Calculated properties

hexagonal HfSSe (P6₃mc, no. 186), +0.75% uniaxial deformation along [11̄00] by GW (G0W0 from r2SCAN) -> calculated minimum direct band gap 2.607 eV
rhombohedral SnZnSi₂O₆ (R3̄, no. 148) by rev-vdW-DF2 -> hole eff. mass (directional harmonic avg.) 0.754 mₑ
CrGe2 (P6222) by PBEsol (remark: doubtful: the gap is so narrow that the bands may be inverted) -> CBM effective mass 0.98 mₑ
tetragonal In₂GaPBi₂ (I4̄m2, no. 119) by PBEsol -> average DOS within approximately ±0.2 eV of the Fermi level 0.089 states/eV per atom, G_VRH 19.29 GPa, Hill Young's modulus EH 50.71 GPa, single-crystal elastic constant C11 73.24 GPa, single-crystal elastic constant C12 27.81 GPa, single-crystal elastic constant C13 35.83 GPa
monoclinic Ga₂Si₂Se₇ (C2/m, no. 12) by HSEsol -> calculated band gap 0.56 eV
rhombohedral Al₂In₃P₅ (R3m, no. 160) by r2SCAN -> hole eff. mass (directional harmonic avg.) 0.275 mₑ, median optical transition energy 4.763 eV
cubic Zn₇Ta (Fm3̄m, no. 225) by PET-OMAD-S (machine-learned potential) -> G_VRH 39.99 GPa, Hill Young's modulus EH 107.1 GPa, single-crystal elastic constant C11 141.0 GPa, single-crystal elastic constant C12 95.55 GPa, single-crystal elastic constant C44 58.36 GPa, ν_VRH 0.339
monoclinic SnIn₂ZnN₄ (Pm, no. 6) by HISS -> calculated band gap 1.44 eV
NaCaIrH6 (I-4m2) by HSE06 -> cell volume per atom 10.3 A^3/atom
rhombohedral Sb₈S₉ (R3̄m, no. 166), -2.4% axial strain along [11̄00] at fixed cross-section by optPBE-vdW -> calculated band gap 0.00 eV
Zn6Te5Se (C2/m) by r2SCAN+SOC -> cell volume per atom 22.8 A^3/atom
cubic NiSrBaSbO₆ (F4̄3m, no. 216) by PBEsol (remark: doubtful: the average over energy may be far from the value at the Fermi level itself, and can even change the other way) -> average DOS within approximately ±0.2 eV of the Fermi level 0.179 states/eV per atom